| formula | case | functional | remark | packing density with the lowest energy per molecule among 2.59, 3.24 and 4.32 [molecules/nm²] |
|---|---|---|---|---|
| clean AlN(101̄0) | ordered monolayer of the carboxylic acid C12H24O2 (R-COOH → RCOO* + H*, R = undecyl, H* on a surface anion) | r²SCAN+rVV10 on rev-vdW-DF2 geometries | this kind of calculation missed its lab check | 3.24 |